Simulation summary

At the HSE06+D3(BJ) level, C6Br3F3 (space group C2/c) shows a calculated direct gap E_g,dir of 4.065 eV.

At the HSE06@PBE level, wurtzite LiCl shows a calculated direct gap E_g,dir of 7.296 eV. When LiCl (rock salt, Fm-3m) is measured, the band gap is 9.4 eV (mostly low-temperature values).